DFT results

SiO2 on polar-face GaN, Ga atom (bonded to 3 O at 1.77 to 1.95 Å and 1 N at 1.95 Å; 2.4 Å from the defect's centre; 1.2 Å into the amorphous SiO2 from the interface at the N face (000-1) of GaN) at interstitial H (charge +1; 3.4 Å into the amorphous SiO2 from the interface at the N face (000-1) of GaN) in a stack
functional: PBEsol ΔSCF on HSE06 geometries
remark: atoms' shifts narrowly missed their lab check; one small model of the interface; includes this model's interface dipole
Ga 2p BE shift (reference: mean line position inside defect-free GaN): 1.12 eV
initial-state term of the Ga 2p XPS chemical shift, measured from the mean peak position within the GaN layer of the defect-free model: 0.41 eV
contribution of final-state effects to the gallium 2p XPS peak shift from the mean position inside the GaN without the defect: 0.71 eV

amorphous oxide with a metal composition of In:Ga:Zn = 1:1:4, Ga atom (with a share of the trapped electrons; neighbours O at 1.91, 1.93 and 1.95 Å; nearest metal Zn at 2.52 Å; 2.56 Å from the defect) at interstitial H (charge -1; as a hydroxyl; nearest metals Zn at 2.4 Å, Ga at 2.6 Å, Zn at 2.6 Å, Ga at 2.7 Å and Zn at 2.8 Å)
functional: HSE06 ΔSCF on r²SCAN geometries
remark: not checked against measurements; a learned potential made the glass; the structure isn't a minimum in HSE06; it may ionize in a larger cell; metals trap two of the electrons, and in HSE06 such forms are almost never as stable as charge +1; includes a lasting rearrangement of the glass; without the cell's charged background, about 0.2 eV higher per unit of positive charge
gallium 2p core-level binding energy minus its mean value in the film without defects: -0.83 eV

non-crystalline In-Ga oxide of metal composition In:Ga = 1:2, Ga atom (with a share of the trapped electrons; neighbours O at 1.90, 1.91 and 1.92 Å; nearest metal In at 2.68 Å; 2.62 Å from the defect) at an O vacancy holding one H (charge -1; as H on metal; the missing O was bonded to 3 Ga; nearest metals Ga at 2.0 Å, Ga at 2.0 Å, Ga at 2.6 Å, In at 3.2 Å and Ga at 3.3 Å)
functional: LAK ΔSCF on r²SCAN geometries
remark: not checked against measurements; a learned potential made the glass; metals trap two of the electrons, and in HSE06 such forms are almost never as stable as charge +1; without the cell's charged background, about 0.2 eV higher per unit of positive charge
gallium 2p core-level binding energy minus its mean value in the film without defects: -0.87 eV

amorphous Ga-Zn oxide (Ga:Zn = 1:1), Ga atom (neighbours O at 1.82, 1.84, 1.85 and 1.85 Å; nearest metal Ga at 2.94 Å; 2.8 Å from the defect) at interstitial H (charge +1; as a hydroxyl; nearest metals Ga at 2.4 Å, Zn at 2.7 Å, Ga at 2.8 Å, Zn at 2.8 Å and Ga at 3.4 Å)
functional: r²SCAN ΔSCF
remark: not checked against measurements; a learned potential made the glass; without the cell's charged background, about 0.2 eV higher per unit of positive charge
gallium 2p core-level binding energy minus its mean value in the film without defects: 0.27 eV